Computed values

- InGaZnO4 (amorphous, low density, 5.53 g/cm³), O atom (bonded to 1 Ga and 2 Zn; 3.48 Å from the defect) at interstitial H (charge -1; as a hydroxyl; nearest metals Zn at 2.4 Å, In at 2.5 Å, In at 2.5 Å, In at 2.6 Å and Ga at 2.9 Å): r2SCAN (remark: not checked against measurements; a learned potential made the glass; it may ionize in a larger cell; metals trap two of the electrons, and in HSE06 such forms are almost never as stable as charge +1; without the cell's charged background, about 0.2 eV higher per unit of positive charge; with the core hole its sign may differ) O 1s binding energy shift without final-state effects, relative to the O average in the defect-free film -0.05 eV, change in the atom's initial-state O 1s binding energy on introducing the defect -0.04 eV